DFT results

formula  space group  method  remark  result
BeHg$_{3}$S$_{4}$  Amm2, no. 38  SOGGA11  -  transverse speed of sound in a polycrystal 1.604 km/s; elastic Debye temperature 184.0 K
Nb$_{10}$Si$_{6}$C  P$\bar{3}$1m, no. 162  revTPSS  doubtful: it includes the strain energy of another functional's geometry  formation energy -0.82 eV/atom